DFT results

Formula, Space group, Method, CBM effective mass [mₑ]
K2NaIBr2, Immm, DFT (r2SCAN), 0.36